compound; symmetry; case; theory; scalar surface stress ½ Tr f (positive if tensile) [N/m]
titanium trialuminide; I4/mmm; (101) slab, outermost layer half a plane of Al, subsurface Al, Al, Ti, Al, Al, Al and Ti; DFT-r2SCAN; 2.1